First-principles data

crystal  system  functional  remark  result
Cl on O's site in amorphous In-Ga-Zn oxide (In:Ga:Zn = 1:1:2)  at an O site originally bonded to Zn at 1.97 Å, Zn at 2.07 Å, In at 2.13 Å, In at 2.29 Å  DFT (r2SCAN)  a learned potential made the glass; not checked against measurements; one site in one model  reaction energy of filling the O vacancy (negative if favourable) (from ½Cl2, charge 0 when empty and +1 when filled, Fermi level at the conduction band minimum) -2.30 eV; reaction energy of filling the O vacancy (negative if favourable) (from ½Cl2, charge +2 when empty and +1 when filled, Fermi level at the conduction band minimum) -2.69 eV
N_O in a-InGaZnO4  O site, originally CN = 3 with r(O–In) = 2.05, 2.06, 2.12 Å  DFT (r2SCAN)  a learned potential made the glass; not checked against measurements, and a related check on crystals missed; one site in one model  reaction energy of filling the O vacancy (negative if favourable) (from ½N2, charge 0 when empty and -1 when filled, Fermi level at the conduction band minimum) 0.84 eV; reaction energy of filling the O vacancy (negative if favourable) (from ½N2, charge +2 when empty and -1 when filled, Fermi level at the conduction band minimum) 1.27 eV
chlorine substituting for oxygen in amorphous indium gallium zinc oxide (In:Ga:Zn = 3:2:1)  O site, original bond lengths Ga–O 1.89 Å, Zn–O 1.94 Å, In–O 2.18 and 2.49 Å  HISS  a learned potential made the glass; not checked against measurements; one site in one model  reaction energy of filling the O vacancy (negative if favourable) (from ½Cl2, charge 0 when empty and +1 when filled, Fermi level at the conduction band minimum) -2.04 eV; reaction energy of filling the O vacancy (negative if favourable) (from ½Cl2, charge +2 when empty and +1 when filled, Fermi level at the conduction band minimum) -2.74 eV
N dopant at the O site of amorphous In-Zn-O with cation ratio In:Zn = 1:5  at an O position whose bonds measured 2.00 and 2.11 Å to Zn and 2.15 and 2.21 Å to In before the defect was created  DFT (r2SCAN)  a learned potential made the glass; not checked against measurements, and a related check on crystals missed; one site in one model  reaction energy of filling the O vacancy (negative if favourable) (from ½N2, charge 0 when empty and -1 when filled, Fermi level at the conduction band minimum) 1.06 eV; reaction energy of filling the O vacancy (negative if favourable) (from ½N2, charge +2 when empty and -1 when filled, Fermi level at the conduction band minimum) 1.93 eV
N dopant at the O site of amorphous Ga-Zn-O with cation ratio Ga:Zn = 2:1  O site, originally CN = 3 with r(O–Ga) = 1.84, 1.86, 1.89 Å  hybrid DFT (HSE06)  a learned potential made the glass; not checked against measurements, and a related check on crystals missed; one site in one model  reaction energy of filling the O vacancy (negative if favourable) (from ½N2, charge 0 when empty and -1 when filled, Fermi level at the conduction band minimum) -1.05 eV; reaction energy of filling the O vacancy (negative if favourable) (from ½N2, charge +2 when empty and -1 when filled, Fermi level at the conduction band minimum) -2.27 eV
nitrogen substituting for oxygen in amorphous indium gallium zinc oxide (In:Ga:Zn = 3:1:1)  3-fold O site, pre-defect distances 1.85/1.95 Å to Ga and 2.16 Å to In  hybrid DFT (HSE06)  a learned potential made the glass; not checked against measurements, and a related check on crystals missed; one site in one model  reaction energy of filling the O vacancy (negative if favourable) (from ½N2, charge 0 when empty and -1 when filled, Fermi level at the conduction band minimum) 0.99 eV; reaction energy of filling the O vacancy (negative if favourable) (from ½N2, charge +2 when empty and -1 when filled, Fermi level at the conduction band minimum) 3.39 eV
Cl_O in a-Ga2O3  O site, originally CN = 3 with r(O–Ga) = 1.81, 1.89, 1.90 Å  DFT (r2SCAN)  a learned potential made the glass; not checked against measurements; one site in one model  reaction energy of filling the O vacancy (negative if favourable) (from ½Cl2, charge 0 when empty and +1 when filled, Fermi level at the conduction band minimum) -0.62 eV; reaction energy of filling the O vacancy (negative if favourable) (from ½Cl2, charge +2 when empty and +1 when filled, Fermi level at the conduction band minimum) -3.12 eV
N dopant at the O site of amorphous Ga-Zn-O with cation ratio Ga:Zn = 1:2  O site originally coordinated by four Zn atoms at 1.90, 1.92, 1.95 and 2.04 Å  hybrid DFT (HSE06)  a learned potential made the glass; not checked against measurements, and a related check on crystals missed; one site in one model  reaction energy of filling the O vacancy (negative if favourable) (from ½N2, charge 0 when empty and -1 when filled, Fermi level at the conduction band minimum) 0.43 eV; reaction energy of filling the O vacancy (negative if favourable) (from ½N2, charge +2 when empty and -1 when filled, Fermi level at the conduction band minimum) -0.36 eV
F dopant at the O site of amorphous Ga-Zn-O with cation ratio Ga:Zn = 1:5  O site originally coordinated by four Zn atoms at 1.93, 1.95, 1.95 and 2.02 Å  hybrid DFT (HSE06)  a learned potential made the glass; not checked against measurements; one site in one model  reaction energy of filling the O vacancy (negative if favourable) (from ½F2, charge 0 when empty and +1 when filled, Fermi level at the conduction band minimum) -3.73 eV; reaction energy of filling the O vacancy (negative if favourable) (from ½F2, charge +2 when empty and +1 when filled, Fermi level at the conduction band minimum) -5.83 eV
N on O's site in amorphous In2O3  at an O site originally bonded to In at 2.17 Å, In at 2.18 Å, In at 2.29 Å, In at 2.37 Å  hybrid DFT (HSE06)  a learned potential made the glass; not checked against measurements, and a related check on crystals missed; one site in one model  reaction energy of filling the O vacancy (negative if favourable) (from ½N2, charge +2 when empty and -1 when filled, Fermi level at the conduction band minimum) 3.61 eV
nitrogen substituting for oxygen in amorphous indium gallium zinc oxide (In:Ga:Zn = 1:4:1)  O site, originally CN = 3 with r(O–Ga) = 1.81, 1.93, 1.94 Å  HSE06 (relaxed in HSE06)  a learned potential made the glass; not checked against measurements, and a related check on crystals missed; one site in one model; includes a lasting rearrangement of the glass  reaction energy of filling the O vacancy (negative if favourable) (from ½N2, charge 0 when empty and -1 when filled, Fermi level at the conduction band minimum) -1.13 eV; reaction energy of filling the O vacancy (negative if favourable) (from ½N2, charge +2 when empty and -1 when filled, Fermi level at the conduction band minimum) -2.19 eV
Cl on O's site in amorphous Ga-Zn oxide (Ga:Zn = 1:1)  at an O site originally bonded to Ga at 1.79 Å, Zn at 1.90 Å, Zn at 1.95 Å  DD-PBE0  a learned potential made the glass; not checked against measurements; one site in one model  reaction energy of filling the O vacancy (negative if favourable) (from ½Cl2, charge 0 when empty and +1 when filled, Fermi level at the conduction band minimum) -0.82 eV; reaction energy of filling the O vacancy (negative if favourable) (from ½Cl2, charge +2 when empty and +1 when filled, Fermi level at the conduction band minimum) -3.65 eV
N dopant at the O site of amorphous In-Zn-O with cation ratio In:Zn = 1:2  on a fourfold-coordinated O site with Zn (1.92, 1.99, 2.06 Å) and In (2.28 Å) neighbors in the pristine host  hybrid DFT (HSE06)  a learned potential made the glass; not checked against measurements, and a related check on crystals missed; one site in one model  reaction energy of filling the O vacancy (negative if favourable) (from ½N2, charge 0 when empty and -1 when filled, Fermi level at the conduction band minimum) 0.76 eV; reaction energy of filling the O vacancy (negative if favourable) (from ½N2, charge +2 when empty and -1 when filled, Fermi level at the conduction band minimum) 1.16 eV
F dopant at the O site of amorphous In-Ga-O with cation ratio In:Ga = 1:5  3-fold O site, pre-defect distances 1.87/1.94 Å to Ga and 2.16 Å to In  hybrid DFT (HSE06)  a learned potential made the glass; not checked against measurements; one site in one model  reaction energy of filling the O vacancy (negative if favourable) (from ½F2, charge 0 when empty and +1 when filled, Fermi level at the conduction band minimum) -3.99 eV; reaction energy of filling the O vacancy (negative if favourable) (from ½F2, charge +2 when empty and +1 when filled, Fermi level at the conduction band minimum) -4.88 eV
chlorine substituting for oxygen in amorphous indium gallium zinc oxide (In:Ga:Zn = 4:1:1)  average over sites  HSE06 (relaxed in HSE06)  a learned potential made the glass; not checked against measurements; the sites that gave a value needn't be typical  reaction energy of filling the O vacancy (negative if favourable) (from ½Cl2, charge +2 when empty and +1 when filled, Fermi level at the conduction band minimum) -0.97 eV
F dopant at the O site of amorphous Ga-Zn-O with cation ratio Ga:Zn = 5:1  O site, originally CN = 3 with r(O–Ga) = 1.81, 1.87, 1.96 Å  DD-PBE0  a learned potential made the glass; not checked against measurements; one site in one model  reaction energy of filling the O vacancy (negative if favourable) (from ½F2, charge 0 when empty and +1 when filled, Fermi level at the conduction band minimum) -3.15 eV; reaction energy of filling the O vacancy (negative if favourable) (from ½F2, charge +2 when empty and +1 when filled, Fermi level at the conduction band minimum) -5.91 eV
F dopant at the O site of amorphous In-Zn-O with cation ratio In:Zn = 1:1  where the host O had one 1.93 Å bond to Zn and three bonds to In of 2.11, 2.13 and 2.62 Å  HSE06 (relaxed in HSE06)  a learned potential made the glass; not checked against measurements; one site in one model  reaction energy of filling the O vacancy (negative if favourable) (from ½F2, charge 0 when empty and +1 when filled, Fermi level at the conduction band minimum) -4.26 eV; reaction energy of filling the O vacancy (negative if favourable) (from ½F2, charge +2 when empty and +1 when filled, Fermi level at the conduction band minimum) -4.26 eV
N dopant at the O site of amorphous In-Zn-O with cation ratio In:Zn = 5:1  at an O position whose bonds measured 1.97 and 2.01 Å to Zn and 2.16 and 2.18 Å to In before the defect was created  HISS  a learned potential made the glass; not checked against measurements, and a related check on crystals missed; one site in one model  reaction energy of filling the O vacancy (negative if favourable) (from ½N2, charge 0 when empty and -1 when filled, Fermi level at the conduction band minimum) -0.50 eV; reaction energy of filling the O vacancy (negative if favourable) (from ½N2, charge +2 when empty and -1 when filled, Fermi level at the conduction band minimum) 0.29 eV
F on O's site in amorphous In-Ga oxide (In:Ga = 1:2)  at an O site originally bonded to Ga at 1.85 Å, In at 2.12 Å, In at 2.19 Å, Ga at 2.21 Å  DFT (r2SCAN)  a learned potential made the glass; not checked against measurements; one site in one model  reaction energy of filling the O vacancy (negative if favourable) (from ½F2, charge 0 when empty and +1 when filled, Fermi level at the conduction band minimum) -4.46 eV; reaction energy of filling the O vacancy (negative if favourable) (from ½F2, charge +2 when empty and +1 when filled, Fermi level at the conduction band minimum) -4.83 eV
nitrogen substituting for oxygen in amorphous indium gallium zinc oxide (In:Ga:Zn = 2:1:1)  where the host O had one 1.97 Å bond to Zn and three bonds to In of 2.16, 2.18 and 2.26 Å  DFT (r2SCAN)  a learned potential made the glass; not checked against measurements, and a related check on crystals missed; one site in one model  reaction energy of filling the O vacancy (negative if favourable) (from ½N2, charge 0 when empty and -1 when filled, Fermi level at the conduction band minimum) 0.49 eV; reaction energy of filling the O vacancy (negative if favourable) (from ½N2, charge +2 when empty and -1 when filled, Fermi level at the conduction band minimum) 1.07 eV
fluorine substituting for oxygen in amorphous indium gallium zinc oxide (In:Ga:Zn = 2:1:2)  3-fold O site, pre-defect distances 1.82/1.85 Å to Ga and 1.98 Å to Zn  HSE06 (relaxed in HSE06)  a learned potential made the glass; not checked against measurements; one site in one model  reaction energy of filling the O vacancy (negative if favourable) (from ½F2, charge 0 when empty and +1 when filled, Fermi level at the conduction band minimum) -4.57 eV; reaction energy of filling the O vacancy (negative if favourable) (from ½F2, charge +2 when empty and +1 when filled, Fermi level at the conduction band minimum) -4.10 eV
nitrogen substituting for oxygen in amorphous indium gallium zinc oxide (In:Ga:Zn = 5:1:3)  where the host O had one 1.88 Å bond to Ga and three bonds to In of 2.16, 2.18 and 2.23 Å  DFT (r2SCAN)  a learned potential made the glass; not checked against measurements, and a related check on crystals missed; one site in one model  reaction energy of filling the O vacancy (negative if favourable) (from ½N2, charge 0 when empty and -1 when filled, Fermi level at the conduction band minimum) 1.26 eV; reaction energy of filling the O vacancy (negative if favourable) (from ½N2, charge +2 when empty and -1 when filled, Fermi level at the conduction band minimum) 2.46 eV
F dopant at the O site of amorphous In-Ga-O with cation ratio In:Ga = 1:1  3-fold O site, pre-defect distances 1.84/1.86 Å to Ga and 2.08 Å to In  DD-PBE0  a learned potential made the glass; not checked against measurements; one site in one model  reaction energy of filling the O vacancy (negative if favourable) (from ½F2, charge 0 when empty and +1 when filled, Fermi level at the conduction band minimum) -4.14 eV; reaction energy of filling the O vacancy (negative if favourable) (from ½F2, charge +2 when empty and +1 when filled, Fermi level at the conduction band minimum) -4.10 eV
nitrogen substituting for oxygen in amorphous indium gallium zinc oxide (In:Ga:Zn = 3:1:2)  O site originally coordinated by four In atoms at 2.08, 2.16, 2.20 and 2.28 Å  DFT (r2SCAN)  a learned potential made the glass; not checked against measurements, and a related check on crystals missed; one site in one model  reaction energy of filling the O vacancy (negative if favourable) (from ½N2, charge 0 when empty and -1 when filled, Fermi level at the conduction band minimum) 0.33 eV; reaction energy of filling the O vacancy (negative if favourable) (from ½N2, charge +2 when empty and -1 when filled, Fermi level at the conduction band minimum) 0.16 eV